DFT results

crystal  space group  case  method  average nearest-neighbor distance [Å]  separation of the film's two opposite outermost atomic planes [Å]  minimum atomic pair distance r_min [Å]
KICl2  C2/c  (001) surface, 4.3 Å film  HSE  2.689  1.985  2.555
monoclinic Pd8SnSb2 (100) surface  C2/m, #12  slab thickness = 13.8 Å  r²SCAN  2.664  12.34  2.600